- Ti2NbBi (space group P4/mmm): PET-OMat-S (machine-learned potential) elastic constant C44 46.35 GPa, Poisson's ratio (Hill average) 0.319, longitudinal speed of sound in a polycrystal 4.466 km/s, transverse speed of sound in a polycrystal 2.302 km/s, elastic Debye temperature 286.5 K
- Be2Zn3S2Te3 (space group R3m): PET-OMat-S (machine-learned potential) elastic constant C44 25.81 GPa, Poisson's ratio (Hill average) 0.294, longitudinal speed of sound in a polycrystal 4.330 km/s, transverse speed of sound in a polycrystal 2.340 km/s, elastic Debye temperature 272.7 K
- CdHg3SeTe3 (space group R3m): PET-MAD-S 1.6 (machine-learned potential) elastic constant C44 8.48 GPa, Poisson's ratio (Hill average) 0.372, longitudinal speed of sound in a polycrystal 2.770 km/s, transverse speed of sound in a polycrystal 1.249 km/s, elastic Debye temperature 129.6 K
- TaMo5 (space group P-3m1): EAM (force field) elastic constant C44 117.0 GPa, Poisson's ratio (Hill average) 0.307, longitudinal speed of sound in a polycrystal 5.980 km/s, transverse speed of sound in a polycrystal 3.153 km/s, elastic Debye temperature 417.1 K
- CaAgIn2 (space group R3m): PET-OMAD-S (machine-learned potential) elastic constant C44 20.86 GPa, Poisson's ratio (Hill average) 0.304, longitudinal speed of sound in a polycrystal 3.259 km/s, transverse speed of sound in a polycrystal 1.730 km/s, elastic Debye temperature 196.2 K
- In2Al5Sb7 (space group R3m): MACE-MPA-0 (machine-learned potential) elastic constant C44 18.73 GPa, Poisson's ratio (Hill average) 0.300, Vickers hardness (empirical estimate) 3.300 GPa, longitudinal speed of sound in a polycrystal 4.089 km/s, transverse speed of sound in a polycrystal 2.186 km/s, elastic Debye temperature 230.1 K
- Al4NP2As (space group P-4m2): GFN1-xTB (tight binding) elastic constant C44 38.67 GPa, Poisson's ratio (Hill average) 0.308, Vickers hardness (empirical estimate) 4.871 GPa, longitudinal speed of sound in a polycrystal 6.415 km/s, transverse speed of sound in a polycrystal 3.378 km/s, elastic Debye temperature 421.4 K
- Cd5HgS5Se (space group P3m1): PET-MAD-S 1.6 (machine-learned potential) elastic constant C44 12.61 GPa, Poisson's ratio (Hill average) 0.383, longitudinal speed of sound in a polycrystal 3.827 km/s, transverse speed of sound in a polycrystal 1.664 km/s, elastic Debye temperature 188.8 K
- CaMgGe (space group P6_3mc): PET-OMAD-S (machine-learned potential) elastic constant C44 42.47 GPa, Poisson's ratio (Hill average) 0.183, longitudinal speed of sound in a polycrystal 5.230 km/s, transverse speed of sound in a polycrystal 3.259 km/s, elastic Debye temperature 377.7 K
- TiNbMoZn (space group P4mm): PET-OMat-S (machine-learned potential) elastic constant C44 39.11 GPa, Poisson's ratio (Hill average) 0.339, longitudinal speed of sound in a polycrystal 5.233 km/s, transverse speed of sound in a polycrystal 2.581 km/s, elastic Debye temperature 340.1 K
- TiTaNbIr (space group F-43m): DFT-PBEsol elastic constant C44 86.35 GPa, Drude plasma energy (mean over directions) 5.103 eV, resistivity times mean free path, ρλ (mean over directions) 9.570 10⁻¹⁶ Ω m², Poisson's ratio (Hill average) 0.315, longitudinal speed of sound in a polycrystal 5.140 km/s, transverse speed of sound in a polycrystal 2.671 km/s
- MgZn3Se4 (space group P-43m): DFT-HSE06 elastic constant C44 34.69 GPa, Poisson's ratio (Hill average) 0.314, longitudinal speed of sound in a polycrystal 4.455 km/s, transverse speed of sound in a polycrystal 2.319 km/s, elastic Debye temperature 268.3 K